- ScNi2B2C (space group I4/mmm), (100) surface, 10.0 Å film: vdW-DF3-opt2 (remark: doubtful: it includes the strain energy of another functional's geometry) γ$_{surf}$ 2.62 J/m²
- NaLiZnO$_{2}$ (space group C2/m, monoclinic), (100)-oriented surface, film 15.8 angstroms in thickness: r2SCAN+D3(BJ) γ$_{surf}$ 0.77 J/m²
- HgZnTe2 (space group I-42d), (110) surface, 13.4 Å film: SevenNet-0 (machine-learned potential) γ$_{surf}$ 0.14 J/m²
- Rb2LiVS4 (space group Fddd), (010) surface, 9.8 Å film: HSE06 γ$_{surf}$ 0.23 J/m²
- ZrRh3Ge2 (space group P63/mmc), (10-10) surface, 11.0 Å film: r2SCAN+SOC (remark: doubtful: it includes the strain energy of another functional's geometry) γ$_{surf}$ 1.92 J/m²
- europium(II) molybdate (EuMoO$_{4}$) (space group I4$_{1}$/a, tetragonal), (001)-oriented surface, film 8.6 angstroms in thickness: r2SCAN γ$_{surf}$ 0.59 J/m²
- rock-salt dysprosium monoselenide, (001)-oriented surface, film 11.5 angstroms in thickness: PBEsol γ$_{surf}$ 0.62 J/m²
- BaPtGa (space group P4/nmm), (100) surface, 11.6 Å film: TM (remark: doubtful: it includes the strain energy of another functional's geometry) γ$_{surf}$ 0.83 J/m²
- SrLa$_{2}$Cu$_{6}$ (space group P6/mmm, hexagonal), (10$\bar{1}$0)-oriented surface, film 19.1 angstroms in thickness: r2SCAN γ$_{surf}$ 1.20 J/m²
- iron monosilicide (FeSi) (space group Pm$\bar{3}$m, cubic), (110)-oriented surface, film 5.8 angstroms in thickness: LDA γ$_{surf}$ 2.26 J/m²
- LuAP perovskite, (001)-oriented surface, film 7.6 angstroms in thickness: r2SCAN γ$_{surf}$ 1.89 J/m²
- CuGePSe (space group R3m, rhombohedral), (11$\bar{2}$0)-oriented surface, film 17.3 angstroms in thickness: r2SCAN γ$_{surf}$ 0.56 J/m²
- TiVAl$_{2}$ (space group I4/mmm, tetragonal), (100)-oriented surface, film 7.7 angstroms in thickness: r2SCAN γ$_{surf}$ 1.91 J/m²
- Pd$_{5}$Sn (space group C2/m, monoclinic), (100)-oriented surface, film 16.5 angstroms in thickness: HSEsol (remark: doubtful: it includes the strain energy of another functional's geometry) γ$_{surf}$ 1.66 J/m²
- CaTi$_{2}$WO$_{8}$ (space group C2/m, monoclinic), (010)-oriented surface, film 9.6 angstroms in thickness: HSE06 γ$_{surf}$ 0.90 J/m²
- magnesium selenate (MgSeO$_{4}$) (space group I$\bar{4}$, tetragonal), (100)-oriented surface, film 10.8 angstroms in thickness: vdW-DF3-opt1 (remark: doubtful: it includes the strain energy of another functional's geometry) γ$_{surf}$ 0.42 J/m²